Computed values

1. orthorhombic ZrTiSiGe (Pmmm, #47): TPSS D(E) averaged from about 0.2 eV below to about 0.2 eV above E_F 0.520 states/eV per atom, average Fermi velocity 3.567 10⁵ m/s
2. orthorhombic Th3In5 (Cmcm, #63): r2SCAN D(E) averaged from about 0.4 eV below to about 0.4 eV above E_F 0.477 states/eV per atom
3. monoclinic HfZrS4 (P21/m, #11): SevenNet-l3i5 (machine-learned potential) volume per atom 20.3 Å^3/atom
4. wurtzite ZnO (P63mc), -1.6% biaxial strain in the (0001) plane: PBEsol lowest zone-center optical phonon frequency (negative if imaginary) 84.36 cm-1